Crystal	Theory	Remark	Result
I4/mmm Na4OI2(001) on Pbca HfO2(001)	r²SCAN+rVV10 with HSE06 band edges	-	valence band offset Ev(Na₄OI₂) − Ev(HfO₂) 2.86 eV; conduction band offset Ec(Na₄OI₂) − Ec(HfO₂) 0.574 eV
AlP(110) (F4̄3m)/YNbO₄(010) (C2/c) interface	r²SCAN+rVV10 with HSE06 band edges	-	valence band offset Ev(AlP) − Ev(YNbO₄) 3.45 eV; conduction band offset Ec(AlP) − Ec(YNbO₄) 0.535 eV
Fm-3m LiI(110) on P-1 Mg2V2O7(001)	r²SCAN+rVV10 with HSE06 band edges	-	valence band offset Ev(LiI) − Ev(Mg₂V₂O₇) 2.57 eV; conduction band offset Ec(LiI) − Ec(Mg₂V₂O₇) 3.31 eV
BeTe(100) (F4̄3m)/Ca₃Ti₂O₇(100) (Cmc2₁) interface	r²SCAN+rVV10 with HSE06 band edges	-	valence band offset Ev(BeTe) − Ev(Ca₃Ti₂O₇) 3.43 eV; conduction band offset Ec(BeTe) − Ec(Ca₃Ti₂O₇) 1.78 eV
SbI₃(0001) (R3̄)/Ge₄As₂Te₇(0001) (R3̄m) interface	r²SCAN+rVV10 with HSE06 band edges	-	valence band offset Ev(SbI₃) − Ev(Ge₄As₂Te₇) -1.72 eV; conduction band offset Ec(SbI₃) − Ec(Ge₄As₂Te₇) 0.301 eV
RuS₂(100) (Pa3̄)/SnO(001) (P4/nmm) interface	r²SCAN+rVV10 with HSE06 band edges	-	valence band offset Ev(RuS₂) − Ev(SnO) -0.502 eV; conduction band offset Ec(RuS₂) − Ec(SnO) 1.01 eV
R-3c NdAlO3(0001) on R-3c Al2O3(01-12)	r²SCAN+rVV10 with HSE06 band edges	4f levels left out	valence band offset Ev(NdAlO₃) − Ev(Al₂O₃) -0.850 eV; conduction band offset Ec(NdAlO₃) − Ec(Al₂O₃) -3.37 eV
KPrO₂(101̄4) (R3̄m)/SrTiO₃(110) (Pm3̄m) interface	r²SCAN+rVV10 with HSE06 band edges	4f levels left out	valence band offset Ev(KPrO₂) − Ev(SrTiO₃) 1.17 eV; conduction band offset Ec(KPrO₂) − Ec(SrTiO₃) 2.86 eV